{"compound": "orthorhombic Pt₂W", "space_group": "Immm", "method": "phonons alone in r2SCAN, at 300 K", "electronic mean free path ℓ at T = 300 K calculated with r²SCAN [nm]": 6.5}
{"compound": "tetragonal Te₄Y₅Zn", "space_group": "I4/m", "method": "phonons alone in r2SCAN, at 300 K", "electronic mean free path ℓ at T = 300 K calculated with r²SCAN [nm]": 8.0}
{"compound": "La3Pt2", "space_group": "R-3", "method": "phonons alone in r2SCAN, at 300 K", "electronic mean free path ℓ at T = 300 K calculated with r²SCAN [nm]": 1.4}
{"compound": "hexagonal Al₃Au₂La", "space_group": "P6/mmm", "method": "phonons alone in r2SCAN, at 300 K", "electronic mean free path ℓ at T = 300 K calculated with r²SCAN [nm]": 15.1}
{"compound": "TlY5Te4", "space_group": "I4/m", "method": "phonons alone in r2SCAN, at 300 K", "electronic mean free path ℓ at T = 300 K calculated with r²SCAN [nm]": 6.8}
{"compound": "HfZr5N4", "space_group": "C2/m", "method": "phonons alone in r2SCAN, at 300 K", "electronic mean free path ℓ at T = 300 K calculated with r²SCAN [nm]": 3.4}
{"compound": "monoclinic CuGa₃Nd₃", "space_group": "C2/m", "method": "phonons alone in r2SCAN, at 300 K", "electronic mean free path ℓ at T = 300 K calculated with r²SCAN [nm]": 2.6}
{"compound": "orthorhombic GaRh₃Zr₃", "space_group": "Cmcm", "method": "phonons alone in r2SCAN, at 300 K", "electronic mean free path ℓ at T = 300 K calculated with r²SCAN [nm]": 3.0}
{"compound": "trigonal divanadium carbide", "space_group": "P-3m1", "method": "phonons alone in r2SCAN, at 300 K", "electronic mean free path ℓ at T = 300 K calculated with r²SCAN [nm]": 10.5}
{"compound": "HfZr4C5", "space_group": "R-3m", "method": "phonons alone in r2SCAN, at 300 K", "electronic mean free path ℓ at T = 300 K calculated with r²SCAN [nm]": 20.8}
{"compound": "orthorhombic Bi₅Pd₃Sr₂", "space_group": "Cmc2₁", "method": "phonons alone in r2SCAN, at 300 K", "electronic mean free path ℓ at T = 300 K calculated with r²SCAN [nm]": 2.7}
{"compound": "monoclinic Al₃Ca₂Cu₇", "space_group": "P2/m", "method": "phonons alone in r2SCAN, at 300 K", "electronic mean free path ℓ at T = 300 K calculated with r²SCAN [nm]": 10.2}